Formula & Space group & System & Theory & Remark & A_iso(¹¹⁵In) [MHz] & Axial hyperfine parameter b for indium-115 (with A∥ = a + 2b) [MHz] \\
\hline
bixbyite diindium trioxide & - & vacancy–molybdenum complex (Vac(In)–Mo(In)), charge +1, spin 1/2, on the In site with 6 O at a mean 2.18 Å and the In site with 6 O at a mean 2.19 Å, about C1 symmetry, nucleus: In with 6 O at 2.11 to 2.27 Å, 2.22 Å from the atom with the most spin & PBEsol on HSE06 geometries & this charge is never the stable one; the isotropic part lacks core polarization & -93.6 & -2.37 \\
cubic indium monophosphide & F-43m & sulfur–oxygen complex (S(P)–O(P)), charge +1, spin 1/2, about Cs symmetry, nucleus: In with 4 P at 2.55 to 2.58 Å, 7.05 Å from the atom with the most spin, mean of 2 alike & HSE06 & this charge is never the stable one; the isotropic part lacks core polarization & 68.2 & 2.65 \\